Calculated properties

Crystal; Space group; System; Functional; Remark; Calculated direct gap E_g,dir [eV]
Zn2InAlO5; P6_3/mmc; -; GGA-PBEsol; -; 1.573
CdZnSc4O8; F-43m; +1.5% shear strain between [110] and [001]; r2SCAN meta-GGA; -; 3.597
GaAlAsSb; R3m; +1.6% biaxial strain in the (0001) plane, other dimensions held; GGA-PBE; doubtful: the gap is so narrow that the bands may be crossed or inverted; 0.143
Cd2SnSiO6; R3; (10-10) plane strained biaxially by -3.6%; AM05; -; 1.806